Crystal  Space group  Functional  Result  measured
La3AgSn3  C2/m  PBEsol  V/N 28 Å³ per atom  -
rhombohedral Bi2Te3  R-3m  rev-vdW-DF2  theoretical smallest direct gap 0.28 eV  smallest direct gap = 0.18 eV